Within DFT-r2SCAN, the Mg-Ni-Ag compound Mg₅NiAg in P4/mmm is found to have a spectral width of the hyperbolic regime of 0.00 eV and an average interband contribution to Im(ε) in the 800–2500 nm range of 28.
Within DFT-r2SCAN, Rh6In2Sn3B2 in P-62m is found to have a spectral width of the hyperbolic regime of 0.00 eV and an average interband contribution to Im(ε) in the 800–2500 nm range of 33.
Within DFT-r2SCAN, the Ca-Ir-Ga compound CaIr₄Ga₆ in I4̄2m is found to have a spectral width of the hyperbolic regime of 0.00 eV and an average interband contribution to Im(ε) in the 800–2500 nm range of 37.
the Ba-La-Pd compound BaLaPd₁₀ in Pmmm was studied in DFT-r2SCAN, where its spectral width of the hyperbolic regime equals 0.00 eV and its average interband contribution to Im(ε) in the 800–2500 nm range equals 31.
the Zr-Ru-Cu compound Zr₅RuCu₄ in P4/mmm was studied in DFT-r2SCAN, where its spectral width of the hyperbolic regime equals 0.00 eV and its average interband contribution to Im(ε) in the 800–2500 nm range equals 43.
the La-Mg-Sn compound LaMg₆Sn₂ in P4/mmm was studied in DFT-r2SCAN, where its spectral width of the hyperbolic regime equals 0.00 eV and its average interband contribution to Im(ε) in the 800–2500 nm range equals 50.
the Ba-Pt-In compound Ba₂PtIn₇ in P4̄m2 was studied in DFT-r2SCAN, where its spectral width of the hyperbolic regime equals 0.00 eV and its average interband contribution to Im(ε) in the 800–2500 nm range equals 32.
the Sc-Ni compound Sc₂Ni₃ in Immm was studied in DFT-r2SCAN, where its spectral width of the hyperbolic regime equals 0.00 eV and its average interband contribution to Im(ε) in the 800–2500 nm range equals 33.
the Ag-Ga-Al compound Ag₆Ga₅Al in C2/m was studied in DFT-r2SCAN, where its spectral width of the hyperbolic regime equals 0.00 eV and its average interband contribution to Im(ε) in the 800–2500 nm range equals 39.
Within DFT-r2SCAN, the Ba-Pd-Pt compound Ba₃Pd₂Pt₇ in R3̄m is found to have a spectral width of the hyperbolic regime of 0.00 eV and an average interband contribution to Im(ε) in the 800–2500 nm range of 34.
Within DFT-r2SCAN, Ba₂Pd₄InAs₃ (barium palladium indium arsenide) in P4̄m2 is found to have a spectral width of the hyperbolic regime of 0.00 eV and an average interband contribution to Im(ε) in the 800–2500 nm range of 30.
the Y-Ag-In compound YAgIn in Pnma was studied in DFT-r2SCAN, where its spectral width of the hyperbolic regime equals 0.00 eV and its average interband contribution to Im(ε) in the 800–2500 nm range equals 32.
the Tb-Ni-In compound TbNiIn₂ in Cmcm was studied in DFT-r2SCAN, where its spectral width of the hyperbolic regime equals 0.00 eV and its average interband contribution to Im(ε) in the 800–2500 nm range equals 30.
Within DFT-r2SCAN, the Sr-Pd-Ag-In compound Sr₂Pd₄AgIn₃ in P4̄m2 is found to have a spectral width of the hyperbolic regime of 0.00 eV and an average interband contribution to Im(ε) in the 800–2500 nm range of 34.
Within DFT-r2SCAN, Al₂ZnCuIr₂Zr₃ in Amm2 is found to have a spectral width of the hyperbolic regime of 0.00 eV and an average interband contribution to Im(ε) in the 800–2500 nm range of 35.
Sc2HfZn6 in P6/mmm was studied in DFT-r2SCAN, where its spectral width of the hyperbolic regime equals 0.00 eV and its average interband contribution to Im(ε) in the 800–2500 nm range equals 25.
the Nb-Ni-Au-Zn compound NbNiAuZn in P4mm was studied in DFT-r2SCAN, where its spectral width of the hyperbolic regime equals 0.00 eV and its average interband contribution to Im(ε) in the 800–2500 nm range equals 35.
Within DFT-r2SCAN, Ta3V3Rh2 in Pmm2 is found to have a spectral width of the hyperbolic regime of 0.00 eV and an average interband contribution to Im(ε) in the 800–2500 nm range of 65.
Within DFT-r2SCAN, Ca₂Pd₆P₃ (calcium palladium phosphide) in P6̄2m is found to have a spectral width of the hyperbolic regime of 0.00 eV and an average interband contribution to Im(ε) in the 800–2500 nm range of 30.
Within DFT-r2SCAN, the Sr-Ag-Sn compound Sr₂AgSn₈ in P4/mmm is found to have a spectral width of the hyperbolic regime of 0.00 eV and an average interband contribution to Im(ε) in the 800–2500 nm range of 71.
Sc2Ni3Ge in P63/mmc was studied in DFT-r2SCAN, where its spectral width of the hyperbolic regime equals 0.00 eV and its average interband contribution to Im(ε) in the 800–2500 nm range equals 41.
Within DFT-r2SCAN, Ti3VMo4 in Immm is found to have a spectral width of the hyperbolic regime of 0.00 eV and an average interband contribution to Im(ε) in the 800–2500 nm range of 43.
Pt₂InGe (platinum indium germanide) in Pmmn was studied in DFT-r2SCAN, where its spectral width of the hyperbolic regime equals 0.29 eV and its average interband contribution to Im(ε) in the 800–2500 nm range equals 25.
the Ca-Y-Zn compound CaY₂Zn₆ in P6/mmm was studied in DFT-r2SCAN, where its spectral width of the hyperbolic regime equals 0.00 eV and its average interband contribution to Im(ε) in the 800–2500 nm range equals 37.